Calculated properties

crystal; space group; system; functional; remark; result
amorphous InGaO_x (In/Ga = 3/1); -; "12 O atoms (those within 4 Å of the defect) at an O vacancy (charge +2; the missing O was bonded to 2 In and 1 Ga; nearest metals In at 2.1 Å, Ga at 2.4 Å, In at 2.8 Å, In at 3.1 Å and In at 3.5 Å)"; DFT (r2SCAN); "not checked against measurements; a learned potential made the glass; includes a lasting rearrangement of the glass; without the cell's charged background, about 0.2 eV higher per unit of positive charge"; mean initial-state chemical shift in O 1s binding energy with respect to the same sites in the defect-free host 0.04 eV
amorphous oxide with a metal composition of In:Ga:Zn = 2:2:1; -; "In atom (bonded to 6 O; to 5 O without the defect; 2.89 Å from the defect) at interstitial H (charge -1; as a hydroxyl; nearest metals Zn at 2.3 Å, Ga at 2.4 Å, Ga at 2.4 Å, In at 2.8 Å and In at 2.9 Å)"; HSE06 on r2SCAN geometries; "such values missed their lab check, which had only other elements; a learned potential made the glass; it may ionize in a larger cell; metals trap two of the electrons, and in HSE06 such forms are almost never as stable as charge +1"; ¹¹⁵In quadrupole coupling C_Q (eQV_zz/h) -215 MHz
slab model of the orthorhombic Pca21 Hf0.5Zr0.5O2 (011) surface (free-standing, 8 cation layers); -; polar axis c, Hf and Zr in alternate planes, with 1 × (O replaced by NH) on each face per 37 Å² cell, faces named by its polarization as cut; r2SCAN+rVV10; "not checked against measurements; the film left that phase as it relaxed, and what it became depends on the search; sensitive to the arrangement of H; the k-mesh can miss a band edge"; "ionization potential (IP) on the positive-polarization side 5.39 eV; ionization energy (IE) at the face with negative polarization charge 5.41 eV; EA (positive polar face) 1.65 eV; electron affinity of the negative polar surface 1.68 eV; computed Eg (counting any surface states) 3.74 eV"
Al,Ta co-doped antipolar orthorhombic Pbca Hf0.5Zr0.5O2 with 6.25% Al and 6.25% Ta on the cation sites; -; unstressed, disorder represented by a single Hf14Zr14Al2Ta2O64 quasirandom cell; r2SCAN+rVV10; not checked against measurements; "shortest cell edge in the pseudocubic setting 4.977 angstrom; intermediate pseudocubic lattice parameter 5.040 angstrom; largest pseudocubic lattice parameter 5.207 angstrom"
cubic Cu; Fm-3m; free-standing 1.24 nm thick (111) film, 6-atomic-layer slab, ordered N adsorption on the top side at a coverage of 9 × 10¹⁴ atoms/cm²; DFT (r2SCAN); "not checked against measurements; the adsorbed layer is unstable against desorbing as molecules"; adsorption energy per N atom relative to ½ N2 (negative = bound, no ZPE) 1.93 eV
the gas-phase dissociative electron attachment e⁻ + CrO2F → CrO2 + F⁻; -; -; PBE0-D3(BJ)//ωB97X-D3(BJ); "not checked against measurements; the double hybrid and the other functionals disagree"; thermochemical reaction threshold ΔE(0 K) 1.52 eV
electron-induced heterolytic cleavage C2F5COF → CF2CF2CFO⁺ + F⁻ with isomerization of the cation in the gas phase; -; parent molecule: pentafluoropropionyl fluoride; B2GP-PLYP-D3(BJ)//ωB97X-D3(BJ); not checked against measurements; thermochemical reaction threshold ΔE(0 K) 10.78 eV
CH3C(C)C(CH2)O + O → CH3C(C)C(CH)O + OH reaction with all species adsorbed on Ru(0001); -; -; harmonic transition-state theory on optB88-vdW//rev-vdW-DF2; the same calculation in rev-vdW-DF2 missed its lab check on barriers; "log10 of the forward rate coefficient in s⁻¹ per surface site at 200 °C, for unit coverages of the reactants -6.1; log10 of the forward rate coefficient in s⁻¹ per surface site at 300 °C, for unit coverages of the reactants -2.7; log10 of the forward rate coefficient in s⁻¹ per surface site at 400 °C, for unit coverages of the reactants -0.3; lg(k_rev/s⁻¹) at 300 °C, site-normalised, unit coverages 2.9"
surface reaction Mo(HF)NF2(ads) → MoNF2(ads) + HF(ads) on Mo/N-terminated β-Mo2N(001); -; -; r2SCAN+rVV10//rev-vdW-DF2; this method puts whole depositions too far uphill; ΔEr (each adsorbed species calculated separately) 0.16 eV
α-AlF3(01-12) + 1 AlF3; -; reaction Al* + 3 F* + 2 H2(g) → AlH2F(g) + 2 HF(g) at the added Al atom (originally bonded to 5 F), lateral cell area of 1.92 nm²; r2SCAN+rVV10; this method missed its lab check on which materials etch; overall reaction energy per removed atom 6.98 eV
amorphous InGaZnO4 (cooled at 270 K/ps); -; "O atom (neighbours Ga at 1.96 Å (which has 4 O), Zn at 2.04 Å (4 O), Zn at 2.05 Å (4 O), In at 2.12 Å (5 O); 2.32 Å from the defect) at an O vacancy (charge +2; the missing O was bonded to 2 In and 1 Zn; nearest metals Zn at 2.0 Å, In at 2.5 Å, In at 2.6 Å, Zn at 2.8 Å and Zn at 3.0 Å), 1 eV broadening, energy scale calibrated to ZnO's measured peak"; LAK with a full core hole on r2SCAN geometries; "not checked against measurements; a learned potential made the glass; includes a lasting rearrangement of the glass"; "O K-edge XANES peak height (absolute cross section, peak 1 of 2) 1.07 Mb; cross section at the 2nd of 2 maxima in the O K-edge NEXAFS 1.11 Mb"
Si(100)-(2×1), with one H on each dimer atom; -; etch step (*Si)2(*SiH)SiCl + HCl(g) → (*Si)2SiCl2 + *SiH2 (HCl breaking the Si-Si dimer bond), 1.18 nm² cell; r2SCAN+rVV10; not checked against measurements; reaction energy relative to the separated reactants -0.76 eV
Al-doped anatase TiO2 with 2 Al substituting for Ti and 1 oxygen vacancy per 8 formula units; -; lowest arrangement found, (101) film at +2% biaxial strain, space group P-1; HSE06 on r2SCAN+rVV10 geometries; "not checked against measurements; for one orientation of the dopants"; computed Eg 4.37 eV
the aqueous cleavage of the Si-O bond of Si(OH)2-O in the ring Si(OH)2O(Si(OH)2O)3 (a cluster model of SiO2) by F⁻; -; 3 further explicit waters, etchant at 1 mol/L, associative path; ωB97M-V/SMD//B3LYP-D4; this method missed its lab check; "G_rel of the reactant complex (RC) at 25 °C, with the infinitely separated reactants set to zero -15.5 kJ mol⁻¹; Gibbs free energy of the first transition state (Si-F bond formation) relative to the separated reactants at 25 °C 15.3 kJ mol⁻¹; ΔG(separated reactants → intermediate adduct) at 25 °C -1.2 kJ mol⁻¹; Gibbs free energy of TS2 (Si–O bond cleavage) relative to the separated reactants at 25 °C 32.4 kJ mol⁻¹; ΔG(separated reactants → product complex) at 25 °C 3.1 kJ mol⁻¹"
4H-SiC(0001), with one OH on each top Si atom; -; reaction O-H* + HfCl4 → O-HfCl3* + HCl (first ligand exchange), 0.98 nm² slab cell; r2SCAN+rVV10; "not checked against measurements; on the hexagonally stacked one of this polytype's two terraces"; "adsorption energy prior to reaction, negative for binding -1.13 eV; energy of the separated products relative to the separated reactants -1.04 eV; reaction energy excluding product desorption (separated reactants to adsorbed products) -1.43 eV; energy of desorption of the gaseous product 0.39 eV"
CH3CH2CH2CH2 adsorbed on Si-terminated ZrSi2(021) (axes c < a < b); -; -; rev-vdW-DF2; -; "net Bader charge of the adsorbate -0.68 e; ΔΦ_ads at an area of 0.92 nm² per adsorbate -0.57 eV; harmonic ν_max of the adsorbate 3002 cm⁻¹"
bare Au(111) surface; -; ordered monolayer of the thiol C10H5F17S (R-SH → RS* + ½ H2, R = 1H,1H,2H,2H-perfluorodecyl), surface density 3.43 molecules per nm², 1 in each cell; BEEF-vdW on rev-vdW-DF2 geometries; "this kind of calculation missed its lab check; without the metal adatoms that real thiolates bind; such changes were mostly too negative; without the herringbone reconstruction"; work function change upon coating 0.09 eV
Si0.5Ge0.5(100)(2×1) with one H per dimer atom; -; etch step (*Si)2(*SiH)GeF + HF(g) + H2O(g) → (*Si)(*SiH)GeF2 + *SiH + H2O(g) (HF breaking the Ge-Si back bond, with H2O as the proton's relay), site with one Ge atom initially bonded to one F (1.76 Å) and three Si (2.40, 2.41, 2.45 Å), 1.22 nm² surface cell; transition-state theory on rev-vdW-DF2//r2SCAN+rVV10; "r2SCAN+rVV10 missed its lab check on barriers; one random arrangement of the alloy; other bonds change too"; "log10 of the surface reaction rate constant in s⁻¹ at 25 °C, from the adsorbed state -13.8; log10 of the surface reaction rate constant in s⁻¹ at 250 °C, from the adsorbed state -2.9; log10 of the surface reaction rate constant in s⁻¹ at 600 °C, from the adsorbed state 2.9"
a-SiO2 with a surface OH coverage of 4.1 per nm²; -; "MoCl5 adsorbed on a full inhibitor layer of pivalic acid (bound by tBuCOOH + OH* → C5H9O2* + H2O; 2.8 per nm²), less one molecule per cell,, A = 1.45 nm², P = 10 Pa"; transition-state theory on rev-vdW-DF2//r2SCAN+rVV10; "not checked against measurements; one patch of a glass that a learned potential made; the slab has a lower form; with estimated vibrations"; log10 of the equilibrium fractional coverage by the intact molecule at 400 °C, ignoring reactions -7.0
gaseous Ga(EtCp)Me; -; name: (ethylcyclopentadienyl)(methyl)gallium; PBE0-D3(BJ)//ωB97X-D3(BJ); not checked against measurements; "IP_vert 6.68 eV; adiabatic ionisation potential (AIP) 5.18 eV; vertical first electron affinity 0.69 eV; adiabatic electron affinity (anion optimises to a rearranged structure) 1.56 eV; anion VDE (rearranged anion structure) 2.21 eV"
ScAl7N8; Cm; Sb on Sc's site, an ordered alloy; hybrid DFT (HSE06); -; "shortest Sb–N bond length, q = -2 2.12 angstrom; Sb dopant offset from the lattice site at q = -2 0.43 angstrom"
uncharged aqueous species [MoO2F(OH)(H2O)2]; -; distorted octahedron, spin multiplicity 1; ωB97M-V/SMD//B3LYP-D4 with no outer waters; -; "HOMO level -11.153 eV; ε_LUMO (orbital may be diffuse) 0.109 eV; continuum solvation energy -141.4 kJ mol⁻¹; net dipole moment 12.56 D"
HCl adsorbed on Al/Sc-terminated Al3Sc(111); -; -; rev-vdW-DF2; "this method missed its lab check; some starts fell apart, so it may be short-lived"; adsorption energy E_ads (negative = bound) -0.36 eV
amorphous oxide with a metal composition of In:Ga:Zn = 3:1:1; -; "O atom (bonded to 2 In and 2 Ga; 3.59 Å from the defect) at an O vacancy (charge +2; the missing O was bonded to 2 In and 2 Zn; nearest metals Zn at 2.2 Å, In at 2.4 Å, In at 2.5 Å, Zn at 2.7 Å and Ga at 3.4 Å)"; DFT (r2SCAN); "such values missed their lab check; a learned potential made the glass"; "oxygen-17 quadrupolar coupling C_Q 4.92 MHz; EFG asymmetry parameter η 0.32"